First-principles data

Within HSE06 ΔSCF on r2SCAN+rVV10 geometries, an F atom (bonded to Si of the surface) of reacted XeF2 (split into Xe (with no bond to the surface), F (on Ge) and F (on Si)) on OH/H-terminated Si0.5Ge0.5(100) (OH on Si and H on Ge of each dimer, alternating sides along the row) (coverage = 0.82/nm2) (remark: not checked against measurements; one random arrangement of the alloy; other products may be lower) is found to have a F 1s XPS chemical shift referenced to the F atom bonded to Xe in the free XeF2 molecule of -1.02 eV.

An F atom (bonded to Si of the surface) of reacted PF5 (split into F4HOP (with OH from the slab, with no bond to the surface) and F (on Si)) on SiO2(101) (α-cristobalite, single SiOH: 4.9 nm⁻²) (coverage = 0.61/nm2) was studied in r2SCAN ΔSCF on r2SCAN+rVV10 geometries (remark: not checked against measurements; other products may be lower), where its F 1s chemical shift referenced to gas-phase PF5, mean of 5 F bonded to P equals -2.37 eV, its ΔE_IS(F 1s) relative to F bonded to P in gaseous PF5, averaged over 5 such F atoms equals -1.16 eV and its final-state (screening) contribution to the F 1s binding-energy shift relative to F bonded to P in gaseous PF5, averaged over 5 such atoms equals -1.21 eV.

An F atom (bonded to Hf of the surface; accepting an H bond from O) of reacted XeF2 (split into Xe (with no bond to the surface) and 2 × F (on Hf)) on hydroxylated monoclinic HfO2(-111), with 2.3 terminal OH, 2.3 bridging OH and 2.3 H2O per nm² (coverage 0.76 per nm²) was studied in HSE06 ΔSCF on r2SCAN+rVV10 geometries (remark: not checked against measurements; other products may be lower), where its F 1s XPS chemical shift referenced to the F atom bonded to Xe in the free XeF2 molecule equals -2.85 eV.

An F atom (in CHF2; bonded to C; accepting an H bond from N; one of 2 alike) of reacted CF2 (turned into CHF2 (with H from the slab, on N)) on Si(100)-(2×1) with one NH2 and one H coadsorbed on each dimer in a non-alternating arrangement along the row (coverage = 0.85/nm2) was studied in r2SCAN ΔSCF on r2SCAN+rVV10 geometries (remark: not checked against measurements; other products may be lower), where its F 1s XPS chemical shift referenced to the F atom bonded to C in the free CF2 molecule equals -4.45 eV, its F 1s BE shift, initial-state part (reference: F bonded to C in gas-phase CF2) equals -2.42 eV and its core-hole screening part of the F 1s CLS relative to F bonded to C in an isolated CF2 molecule equals -2.03 eV.

Within HSE06 ΔSCF on r2SCAN+rVV10 geometries, an F atom (bonded to Ti of the surface) of intact adsorbed ClF3 on hydroxylated (001) surface of anatase TiO2 with 4.7 terminal OH groups per nm² (coverage = 0.78/nm2) (remark: not checked against measurements; the real surface's full reconstruction is left out; partly dissociated, with a bond stretched by over 18%) is found to have a F 1s chemical shift referenced to gas-phase ClF3, mean of 3 F bonded to Cl of -3.34 eV.

Within PBEsol ΔSCF on r2SCAN+rVV10 geometries, an F atom (in F2N; bonded to N; one of 2 alike) of reacted NF3 (split into F2N (on Ge) and F (on Ge)) on Ge(100)-(2×1), with one OH and one H on each dimer, and every OH on the same side of the row (coverage 0.78 per nm²) (remark: not checked against measurements; other products may be lower; less sure, as electrons probably drifted into a level that the hole pulls down) is found to have a F 1s XPS chemical shift referenced to the F atom bonded to N in the free NF3 molecule of -3.99 eV.

An F atom (bonded to C; F-C 1.38 Å; one of 2 alike) of intact adsorbed hexafluorobutadiene on clean α-Al2O3(0001) (coverage = 0.73/nm2) was studied in HSE06 ΔSCF on r2SCAN+rVV10 geometries (remark: not checked against measurements), where its F 1s binding energy shift with respect to the F–C (1.31 Å) F of the free C4F6 molecule equals -3.77 eV.